With DFT-HSE06, we obtain for Ba4Te3O in #221 an energy of formation of -1.84 eV per atom. With DFT (LDA), we obtain for SrTlSCl in R3m a theoretical band gap of 2.58 eV.